1. amorphous ternary oxide containing indium and zinc in a mole ratio of 1 to 3, O atom (of a hydroxyl; neighbours Zn at 1.99 Å (which has 4 O), Zn at 1.99 Å (4 O), Zn at 1.99 Å (4 O); H at 1.033 Å; 1.03 Å from the defect) at interstitial H (charge +1; as a hydroxyl; nearest metals Zn at 2.4 Å, Zn at 2.4 Å, Zn at 2.5 Å, Zn at 2.5 Å and In at 3.0 Å): LAK ΔSCF on r²SCAN geometries (remark: a learned potential made the glass; includes a lasting rearrangement of the glass; without the cell's charged background, about 0.2 eV higher per unit of positive charge) core-level O 1s binding-energy shift (relative to its element's mean in the defect-free film) 1.03 eV
2. amorphous HfO₂/amorphous SiO₂ heterostructure, O atom (bonded to 2 Si at 1.71 to 1.72 Å and 1 Hf at 2.32 Å; 6.2 Å from the defect's centre; 1.4 Å into the amorphous SiO2 from the interface) at interstitial H (charge +1; 1.3 Å into the amorphous HfO2 from the interface) in a stack: HSE06 ΔSCF (remark: atoms' shifts narrowly missed their lab check; one small model of the interface; includes a wider rearrangement of the stack) core-level O 1s binding-energy shift (relative to the same atom without the defect) 0.30 eV
3. monoclinic HfO₂ (space group #14), aluminum-on-hafnium substitution neighboring copper at an interstitial site, charge +2, atom: O with 1 Cu at 1.81 Å, 1 Al at 2.19 Å and 2 Hf at 2.26 to 2.28 Å, 1.8 Å from the defect: HSE06 ΔSCF on r²SCAN geometries (remark: such values missed their lab check) core-level O 1s binding-energy shift (relative to the same site in the perfect crystal) 1.16 eV, core-level O 1s binding-energy shift (relative to the mean over O's sites in the perfect crystal) 0.90 eV
4. a-InGaZnO₄, O atom (neighbours Zn at 1.88 Å (which has 4 O), Zn at 2.02 Å (4 O), Zn at 2.03 Å (4 O), In at 2.31 Å (4 O); 2.54 Å from the defect) at an O vacancy holding one H (charge -1; as H on metal; the missing O was bonded to 2 In, 1 Ga and 1 Zn; nearest metals In at 1.8 Å, Zn at 1.9 Å, Ga at 2.3 Å, In at 2.6 Å and Zn at 3.0 Å): LAK ΔSCF on r²SCAN geometries (remark: not checked against measurements; a learned potential made the glass; it may ionize in a larger cell; metals trap two of the electrons, and in HSE06 such forms are almost never as stable as charge +1; without the cell's charged background, about 0.2 eV higher per unit of positive charge) core-level O 1s binding-energy shift (relative to its element's mean in the defect-free film) -0.85 eV
5. simulation model 2 of a non-crystalline SiO₂ layer over non-crystalline InGaZnO₄, O atom (bonded to 2 Si at 1.61 to 1.62 Å with an angle of 142°; 2.9 Å from the defect's centre; 2.4 Å into the amorphous SiO2 from the interface) at an O vacancy with added Cl (charge +1; 0.4 Å into the amorphous SiO2 from the interface) in a stack: r²SCAN ΔSCF on HSE06 geometries (remark: atoms' shifts narrowly missed their lab check; one small model of the interface; includes a wider rearrangement of the stack; includes this model's interface dipole) core-level O 1s binding-energy shift (relative to the mean line inside the amorphous InGaZnO4 without the defect) 2.31 eV
6. amorphous ternary oxide containing gallium and zinc in a mole ratio of 2 to 1, O atom (neighbours Ga at 1.85 Å (which has 4 O), Zn at 1.91 Å (5 O), Zn at 1.96 Å (4 O); 2.95 Å from the defect) at interstitial H (charge -1; as H on metal; nearest metals Ga at 1.7 Å, Zn at 1.8 Å, Ga at 2.2 Å, Zn at 3.0 Å and Ga at 3.1 Å): r²SCAN ΔSCF (remark: not checked against measurements; a learned potential made the glass; usually not the lowest form at this charge; without the cell's charged background, about 0.2 eV higher per unit of positive charge) core-level O 1s binding-energy shift (relative to its element's mean in the defect-free film) -0.73 eV
7. rhombohedral perovskite LaAlO₃, magnesium-on-aluminum substitution neighboring an oxygen-site vacancy, charge -1, atom: O with 1 Al at 1.85 Å, 1 Mg at 2.01 Å and 4 La at 2.48 to 2.84 Å, 2.0 Å from the defect: r²SCAN ΔSCF (remark: such values missed their lab check) core-level O 1s binding-energy shift (relative to the perfect crystal) -0.48 eV, initial-state part of the O 1s shift (relative to the perfect crystal) -0.43 eV, final-state (screening) part of the O 1s shift (relative to the perfect crystal) -0.05 eV
8. bare β-Si3N4(10-10), O atom (bonded to H and C, and to Si of the surface) of intact adsorbed MeOH, coverage 0.76 per nm²: HSE06 ΔSCF on r²SCAN+rVV10 geometries (remark: not checked against measurements) core-level O 1s binding-energy shift (relative to O bonded to H and C in gaseous MeOH) 3.14 eV
9. a-In–Ga–Zn–O with cation ratio In:Ga:Zn = 2:1:2, O atom (neighbours Ga at 1.81 Å (which has 4 O), Zn at 2.01 Å (3 O), In at 2.43 Å (6 O), In at 2.51 Å (6 O); 3.15 Å from the defect) at an O vacancy (charge 0; the missing O was bonded to 3 In and 1 Zn; nearest metals In at 1.7 Å, Zn at 1.8 Å, In at 2.1 Å, In at 2.6 Å and Zn at 3.5 Å): r²SCAN ΔSCF (remark: not checked against measurements; a learned potential made the glass) core-level O 1s binding-energy shift (relative to its element's mean in the defect-free film) 0.18 eV
10. amorphous In-Ga-Zn oxide (In:Ga:Zn = 3:2:1), O atom (neighbours Ga at 1.88 Å (which has 4 O), Ga at 1.90 Å (5 O), In at 2.41 Å (6 O), In at 2.43 Å (5 O); 2.47 Å from the defect) at interstitial H (charge -1; as H on metal; nearest metals In at 1.8 Å, Ga at 1.9 Å, Ga at 2.3 Å, In at 2.6 Å and Ga at 3.7 Å): r²SCAN ΔSCF (remark: not checked against measurements; a learned potential made the glass; usually not the lowest form at this charge; includes a lasting rearrangement of the glass; without the cell's charged background, about 0.2 eV higher per unit of positive charge) core-level O 1s binding-energy shift (relative to its element's mean in the defect-free film) 0.17 eV
11. amorphous Al2O3 on β-Ga2O3(-201), O atom (bonded to 1 Al at 1.78 Å and 2 Ga at 1.85 to 2.02 Å; 1.9 Å from the defect's centre; 0.7 Å into the amorphous Al2O3 from the interface) at an O vacancy (charge +2; 0.8 Å into the β-Ga2O3 from the interface) in a stack: HSE06 ΔSCF (remark: atoms' shifts narrowly missed their lab check; one small model of the interface; the glass has partly ordered; includes a wider rearrangement of the stack; includes this model's interface dipole) core-level O 1s binding-energy shift (relative to the mean line inside the β-Ga2O3 without the defect) 1.35 eV
12. amorphous HfO₂/amorphous InGaZnO₄ heterostructure, O atom (bonded to 1 Ga at 1.86 Å and 2 Hf at 2.02 to 2.13 Å; 0.7 Å into the amorphous HfO2 from the interface) in a stack: r²SCAN ΔSCF on HSE06 geometries (remark: atoms' shifts narrowly missed their lab check; one small model of the interface) core-level O 1s binding-energy shift (relative to the mean line inside the amorphous HfO2) 1.03 eV
13. amorphous Al₂O₃/amorphous InGa₃Zn₂O₈ heterostructure, O atom (bonded to 1 Ga at 1.95 Å, 1 W at 1.96 Å and 1 Zn at 2.00 Å; bonded to the added W; 1.6 Å into the amorphous InGa3Zn2O8 from the interface) at W on Ga's site with added H (charge +4; 2.5 Å into the amorphous InGa3Zn2O8 from the interface) in a stack: r²SCAN ΔSCF on HSE06 geometries (remark: atoms' shifts narrowly missed their lab check; one small model of the interface; includes a wider rearrangement of the stack; an unsure alignment; a lower structure may be missing) core-level O 1s binding-energy shift (relative to the same atom without the defect) 1.05 eV
14. a-In–Ga–Zn–O with cation ratio In:Ga:Zn = 10:1:1, O atom (neighbours In at 2.04 Å (which has 6 O), In at 2.12 Å (6 O), In at 2.13 Å (6 O); 3.47 Å from the defect) at an O vacancy holding one H (charge +1; as H on metal; the missing O was bonded to 4 In; nearest metals In at 2.0 Å, In at 2.5 Å, In at 2.6 Å, In at 3.4 Å and In at 4.2 Å): LAK ΔSCF on r²SCAN geometries (remark: not checked against measurements; a learned potential made the glass; without the cell's charged background, about 0.2 eV higher per unit of positive charge) core-level O 1s binding-energy shift (relative to its element's mean in the defect-free film) -0.46 eV
15. amorphous ternary oxide containing indium and gallium in a mole ratio of 3 to 1, O atom (of those within 4 Å) whose 1s level changes most at interstitial H (charge -1): LAK ΔSCF on r²SCAN geometries (remark: not checked against measurements; a learned potential made the glass; without the cell's charged background, about 0.2 eV higher per unit of positive charge; some sites may ionize in a larger cell; some sites aren't minima in HSE06; some sites include a lasting rearrangement of the glass; most sites probably have a lower form) core-level O 1s binding-energy shift (relative to its element's mean in the defect-free film, mean over 34 sites) -0.39 eV, core-level O 1s binding-energy shift (relative to its element's mean in the defect-free film, lowest of 34 sites) -1.06 eV, core-level O 1s binding-energy shift (relative to its element's mean in the defect-free film, highest of 34 sites) 0.32 eV, core-level O 1s binding-energy shift (relative to its element's mean in the defect-free film, mean over the 8 sites where it's bonded to 2 In and 1 Ga) -0.26 eV, core-level O 1s binding-energy shift (relative to its element's mean in the defect-free film, mean over the 10 sites where it's bonded to 3 In) -0.63 eV, core-level O 1s binding-energy shift (relative to its element's mean in the defect-free film, mean over the 3 sites where it's bonded to 3 In and 1 Ga) -0.22 eV
16. bare (111)-oriented copper surface, O atom (bonded to H and Si, and to Cu of the surface) of intact adsorbed SiMe3(OH), coverage 1.14 per nm²: PBEsol ΔSCF on r²SCAN+rVV10 geometries (remark: not checked against measurements) core-level O 1s binding-energy shift (relative to O bonded to H and Si in gaseous SiMe3(OH), after adding the adsorbate-free surface's work function) -0.90 eV
17. bare (0001)-oriented ruthenium surface, O atom (bonded to C and Ti) of intact adsorbed Ti(OiPr)4, coverage 0.63 per nm²: RPBE ΔSCF on r²SCAN+rVV10 geometries (remark: not checked against measurements; a charge-transfer final state, so the main line may lie higher) core-level O 1s binding-energy shift (relative to O bonded to C and Ti in gaseous Ti(OiPr)4, after adding the adsorbate-free surface's work function) -0.06 eV
18. a-In–Ga–Zn–O with cation ratio In:Ga:Zn = 2:3:1, O atom (neighbours Ga at 1.91 Å (which has 3 O), Ga at 1.99 Å (5 O), Zn at 2.02 Å (4 O), In at 2.29 Å (5 O); 2.67 Å from the defect) at an O vacancy holding one H (charge -1; as H on metal; the missing O was bonded to 2 In, 1 Ga and 1 Zn; nearest metals In at 2.1 Å, Zn at 2.1 Å, Ga at 2.3 Å, In at 2.9 Å and Ga at 3.4 Å): HSE06 ΔSCF on r²SCAN geometries (remark: not checked against measurements; a learned potential made the glass; it may ionize in a larger cell; metals trap two of the electrons, and in HSE06 such forms are almost never as stable as charge +1; without the cell's charged background, about 0.2 eV higher per unit of positive charge) core-level O 1s binding-energy shift (relative to its element's mean in the defect-free film) -0.26 eV
19. hexagonal La₂O₃ (space group #164), aluminum-on-lanthanum substitution neighboring an oxygen-site vacancy, charge +2, on the O site with 6 La at 2.73 Å and the O site with 4 La at 2.37 to 2.45 Å, atom: O with 1 Al at 1.81 Å and 3 La at 2.38 to 2.43 Å, 1.8 Å from the defect: PBEsol ΔSCF on r²SCAN geometries (remark: such values missed their lab check) core-level O 1s binding-energy shift (relative to the same site in the perfect crystal) 0.77 eV, core-level O 1s binding-energy shift (relative to the mean over O's sites in the perfect crystal) 0.90 eV
20. HfO2/SiO2 on Si(001), added O atom (bonded to 2 Si at 1.58 to 1.63 Å with an angle of 151°; 3.1 Å into the amorphous SiO2 from the SiO2/HfO2 interface nearest the channel's upper face) at interstitial O (charge -2; 3.1 Å into the amorphous SiO2 from the SiO2/HfO2 interface nearest the channel's upper face) in a stack: r²SCAN ΔSCF on HSE06 geometries (remark: atoms' shifts narrowly missed their lab check; one small model of the interface; includes a wider rearrangement of the stack; atoms move off their sites) core-level O 1s binding-energy shift (relative to the mean line inside the amorphous SiO2 on the channel's upper face without the defect) -0.43 eV
21. cubic Y2O3 (space group Ia-3), Ca on Y's site next to F on O's site, charge 0, on the Y site with 6 O at 2.28 Å, atom: O with 3 Y at 2.22 to 2.30 Å and 1 Ca at 2.35 Å, 2.3 Å from the defect: r²SCAN ΔSCF (remark: such values missed their lab check) core-level O 1s binding-energy shift (relative to the perfect crystal) -0.29 eV, initial-state part of the O 1s shift (relative to the perfect crystal) -0.30 eV, final-state (screening) part of the O 1s shift (relative to the perfect crystal) 0.01 eV
22. amorphous In-Ga-Zn oxide (In:Ga:Zn = 1:3:6), O atom (neighbours Ga at 1.86 Å (which has 4 O), Zn at 1.99 Å (4 O), Zn at 2.02 Å (3 O), Zn at 2.03 Å (5 O); 2.54 Å from the defect) at an O vacancy holding one H (charge +1; as H on metal; the missing O was bonded to 1 In, 1 Ga and 2 Zn; nearest metals Zn at 1.9 Å, Zn at 2.0 Å, Ga at 2.4 Å, In at 2.4 Å and Zn at 2.9 Å): HSE06 ΔSCF on r²SCAN geometries (remark: not checked against measurements; a learned potential made the glass; without the cell's charged background, about 0.2 eV higher per unit of positive charge) core-level O 1s binding-energy shift (relative to its element's mean in the defect-free film) 0.73 eV
23. amorphous ternary oxide containing gallium and zinc in a mole ratio of 1 to 5, O atom (of those within 4 Å) whose 1s level changes most at an O vacancy (charge 0): r²SCAN ΔSCF (remark: not checked against measurements; a learned potential made the glass; some sites include a lasting rearrangement of the glass) core-level O 1s binding-energy shift (relative to its element's mean in the defect-free film, mean over 28 sites) -0.16 eV, core-level O 1s binding-energy shift (relative to its element's mean in the defect-free film, lowest of 28 sites) -0.84 eV, core-level O 1s binding-energy shift (relative to its element's mean in the defect-free film, highest of 28 sites) 0.60 eV, scatter (1σ) of the core-level O 1s binding-energy shift (over 28 sites) 0.34 eV, core-level O 1s binding-energy shift (relative to its element's mean in the defect-free film, mean over the 8 sites where it's bonded to 1 Ga and 2 Zn) -0.28 eV, core-level O 1s binding-energy shift (relative to its element's mean in the defect-free film, mean over the 6 sites where it's bonded to 1 Ga and 3 Zn) 0.21 eV
24. amorphous In-Ga-Zn oxide (In:Ga:Zn = 2:1:3), O atom (neighbours Ga at 1.87 Å (which has 4 O), Ga at 1.92 Å (4 O), Zn at 2.00 Å (4 O); 1.8 Å from the defect) at an O vacancy (charge +2; the missing O was bonded to 1 In, 1 Ga and 2 Zn; nearest metals Zn at 2.2 Å, Ga at 2.3 Å, Zn at 2.4 Å, In at 2.6 Å and Zn at 3.4 Å): LAK ΔSCF on r²SCAN geometries (remark: not checked against measurements; a learned potential made the glass; without the cell's charged background, about 0.2 eV higher per unit of positive charge) core-level O 1s binding-energy shift (relative to its element's mean in the defect-free film) 0.45 eV